Calculated properties

one-shot HSE06 on r2SCAN+rVV10 orbitals and geometries gives a free-standing (100) film of 8 cation layers cut from tetragonal (P42/nmc) Hf0.5Zr0.5O2 (indexed on a 3.6 × 3.6 × 5.2 Å cell, Hf and Zr in alternate planes, with 3 × (O replaced by 2 F) on each face per 37 Å² cell) (remark: not checked against measurements; it may have no barrier to the lower form; only metastable; the k-mesh can miss a band edge) an electron affinity E_ea of the termination with the lower vacuum energy of 4.62 eV.

r2SCAN+rVV10 predicts that a vacuum-separated ZrO₂ (111) slab containing 2 cation planes and constructed from the non-centrosymmetric orthorhombic structure (space group Pca2_1) (polar axis c, with 4 × (O replaced by 2 F) on each face per 46 Å² cell, faces named by its polarization as cut) (remark: not checked against measurements; the film left that phase as it relaxed, and what it became depends on the search; the phase may yet survive in DFT; the k-mesh can miss a band edge) has a depth of the conduction band minimum below the vacuum level of the negative polar face of 5.19 eV.